LDA run on Fe8Co2GaSn (space group I4/mmm) (remark: doubtful: it includes the strain energy of another functional's geometry) finished: energy relative to the composition-weighted average of Fe4CoGa and Fe4CoSn in their P4/mmm forms = -0.813 meV atom⁻¹